Within optB88-vdW//rev-vdW-DF2, MoCl$_{4}$ on the (321) surface of molybdenum precovered with 7.2 CH$_{3}$ species per nm² (1.11 nm² surface supercell) (remark: the same calculation in rev-vdW-DF2 missed its lab check on clean surfaces; the layer rearranges into a higher form than its reference, and a lower one may exist; an adsorbed state may be short-lived; it may split as it lands; the search may have missed a lower arrangement of the layer) is found to have a change in adsorption energy from the clean surface (positive if weaker) of 2.85 eV. atomic N adsorbed on Ru(0001) precovered with 1.3 cod per nm² (1.59 nm² cell, cod: 1,5-cyclooctadiene) was studied in rev-vdW-DF2 (remark: this method missed its lab check on clean surfaces; the clean surface's cell may differ in width), where its change in adsorption energy from the clean surface (positive if weaker) equals 0.00 eV. Within r²SCAN+rVV10//rev-vdW-DF2, CH$_{3}$CH$_{2}$OH adsorbed on the (111) surface of Rh precovered with 2.5 Me-amd per nm² (1.57 nm² cell, Me-amd: N,N'-dimethylacetamidinate) (remark: the same calculation in rev-vdW-DF2 missed its lab check on clean surfaces; the slab's lower magnetic state isn't used; the clean surface's cell may differ in width; it binds differently on the clean surface) is found to have a change in adsorption energy from the clean surface (positive if weaker) of 0.01 eV. Within r²SCAN+rVV10//rev-vdW-DF2, NH$_{2}$NH on the hfac-covered Ir(211) surface (1.6 hfac nm⁻²) (1.82 nm² cell, hfac: hexafluoroacetylacetonate) (remark: the same calculation in rev-vdW-DF2 missed its lab check on clean surfaces; the clean surface's cell may differ in width) is found to have a change in adsorption energy from the clean surface (positive if weaker) of -0.08 eV. Within rev-vdW-DF2, SiH$_{3}$N(CH$_{3}$)$_{2}$ adsorbed on the CH$_{3}$-precovered, Si-terminated C54-TiSi$_{2}$(111) surface (8.8 CH$_{3}$/nm²) (1.36 nm² surface supercell) (remark: this method missed its lab check on clean surfaces; the surface itself rearranges; an adsorbed state may be short-lived; it may split as it lands; may include a further rebuilding of the surface; it binds differently on the clean surface) is found to have a change in adsorption energy from the clean surface (positive if weaker) of 0.68 eV. Si2Cl6 adsorbed on Si-terminated CoSi2(111) precovered with 3.4 (Cp) per nm² (1.49 nm² cell) was studied in rev-vdW-DF2 (remark: this method missed its lab check on clean surfaces; the search may have missed a lower arrangement of the layer; the clean surface's cell may differ in width), where its change in adsorption energy from the clean surface (positive if weaker) equals -0.06 eV. Within RPBE//rev-vdW-DF2, CH3 adsorbed on Al-terminated RuAl(100) precovered with 2.5 Me-amd per nm² (1.61 nm² cell, Me-amd: N,N'-dimethylacetamidinate) (remark: the same calculation in rev-vdW-DF2 missed its lab check on clean surfaces; the clean surface's cell may differ in width) is found to have a change in adsorption energy from the clean surface (positive if weaker) of 0.32 eV. the AlH(CH$_{3}$)/RhAl(110) adsorption system (Al/Rh-terminated, 7.9 CH$_{3}$/nm² preadsorbed) (1.01 nm² surface supercell) was studied in optB88-vdW//rev-vdW-DF2 (remark: the same calculation in rev-vdW-DF2 missed its lab check on clean surfaces; the surface itself rearranges; the layer rearranges into a higher form than its reference, and a lower one may exist; a bond is so stretched that an adsorbate may be little more than its pieces), where its change in adsorption energy from the clean surface (positive if weaker) equals 1.32 eV. Within optB88-vdW//rev-vdW-DF2, SiI$_{2}$* on Mo$_{3}$Si(110) (Si-terminated) with 14.8 N per nm² pre-adsorbed (1.35 nm² surface supercell) (remark: the same calculation in rev-vdW-DF2 missed its lab check on clean surfaces; the surface itself rearranges; the layer rearranges into a lower form than its reference; an adsorbed state may be short-lived; the layer has a lower arrangement that the search missed; may include a further rebuilding of the surface) is found to have a change in adsorption energy from the clean surface (positive if weaker) of 2.35 eV. Within optB88-vdW//rev-vdW-DF2, AlCl₃ on the Al-terminated CuAl₂(001) slab (θ phase, initial I adatom density 6.8 per nm²) (supercell area of 1.46 nm²) (remark: the same calculation in rev-vdW-DF2 missed its lab check on clean surfaces; the surface itself rearranges; it binds differently on the clean surface) is found to have a change in adsorption energy from the clean surface (positive if weaker) of 1.12 eV. Within rev-vdW-DF2, MoCl$_{5}$ on the Si-terminated (112) surface of tetragonal MoSi$_{2}$ bearing 6.5 CH$_{3}$ species per nm² (1.24 nm² surface supercell) (remark: this method missed its lab check on clean surfaces; the surface itself rearranges; includes a transfer of charge that depends on the cell, and is probably overstated; it may split as it lands; an adsorbed state may be short-lived; the layer has a lower arrangement that the search missed; may include a further rebuilding of the surface; it binds differently on the clean surface) is found to have a change in adsorption energy from the clean surface (positive if weaker) of 2.21 eV. Within RPBE//rev-vdW-DF2, SiH2Cl adsorbed on Si-terminated MnP-type RhSi(011) (axes b < a < c) precovered with 4.4 PF3 per nm² (1.58 nm² cell) (remark: the same calculation in rev-vdW-DF2 missed its lab check on clean surfaces; an adsorbed state may be short-lived) is found to have a change in adsorption energy from the clean surface (positive if weaker) of 1.45 eV. SiH$_{4}$* on TaSi$_{2}$(10-12) (Si-terminated) with 6.5 I per nm² pre-adsorbed (1.53 nm² surface supercell) was studied in rev-vdW-DF2 (remark: this method missed its lab check on clean surfaces; the surface itself rearranges; an adsorbed state may be short-lived; the search may have missed a lower arrangement of the layer; the clean surface was searched harder than the layer; it binds differently on the clean surface), where its change in adsorption energy from the clean surface (positive if weaker) equals 0.60 eV. Within RPBE//rev-vdW-DF2, Ti(CH3)Cl3 adsorbed on Al-terminated γ-TiAl(110) precovered with 6.6 C2H5 per nm² (1.37 nm² surface supercell) (remark: the same calculation in rev-vdW-DF2 missed its lab check on clean surfaces; the surface itself rearranges; an adsorbed state may be short-lived; may include a further rebuilding of the surface; it binds differently on the clean surface) is found to have a change in adsorption energy from the clean surface (positive if weaker) of 1.40 eV. SiH$_{2}$I$_{2}$ adsorbed on the Ni/Si-terminated (111) surface of NiSi at an acetylacetonate precoverage of 1.9 nm⁻² (1.54 nm² cell, acac: acetylacetonate) was studied in r²SCAN+rVV10//rev-vdW-DF2 (remark: the same calculation in rev-vdW-DF2 missed its lab check on clean surfaces; an adsorbed state may be short-lived; the clean surface's cell may differ in width; it binds differently on the clean surface), where its change in adsorption energy from the clean surface (positive if weaker) equals 0.06 eV. Within rev-vdW-DF2, NbBr$_{5}$ adsorbed on the Si-terminated NbSi$_{2}$(10-12) surface precovered with 13.7 Si atoms/nm² (1.53 nm² surface supercell) (remark: this method missed its lab check on clean surfaces; the surface itself rearranges; an adsorbed state may be short-lived; it may split as it lands; the layer has a lower arrangement that the search missed) is found to have a change in adsorption energy from the clean surface (positive if weaker) of 0.94 eV. SiHCl$_{2}$ adsorbed on Si-terminated IrSi(011) (axes b < a < c) with 5.1 F per nm² adsorbed beforehand (1.57 nm² surface supercell) was studied in RPBE//rev-vdW-DF2 (remark: the same calculation in rev-vdW-DF2 missed its lab check on clean surfaces; an adsorbed state may be short-lived), where its change in adsorption energy from the clean surface (positive if weaker) equals 0.81 eV. Co(Me-amd)2 adsorbed on Co/Si-terminated CoSi(100) precovered with 6.4 Cl per nm² (1.56 nm² cell, Me-amd: N,N'-dimethylacetamidinate) was studied in optB88-vdW//rev-vdW-DF2 (remark: the same calculation in rev-vdW-DF2 missed its lab check on clean surfaces), where its change in adsorption energy from the clean surface (positive if weaker) equals 2.01 eV. Within r²SCAN+rVV10//rev-vdW-DF2, AlH3(N(CH3)3) adsorbed on Al/Ni-terminated NiAl(110) precovered with 0.6 iPr-amd per nm² (1.64 nm² cell, iPr-amd: N,N'-diisopropylacetamidinate) (remark: the same calculation in rev-vdW-DF2 missed its lab check on clean surfaces; the clean surface's cell may differ in width) is found to have a change in adsorption energy from the clean surface (positive if weaker) of 0.08 eV.